| crystal | symmetry | theory | density ρ [g cm⁻³] | average distance from each atom to its closest neighbor [Å] | a [Å] | lattice parameter c [Å] | average distance from the Al site to its 3 nearest neighbors [Å] |
|---|---|---|---|---|---|---|---|
| AlGaNAs | R3m, No. 160 | PBEsol | 4.308 | 2.327 | 3.064 | 26.41 | 1.770 |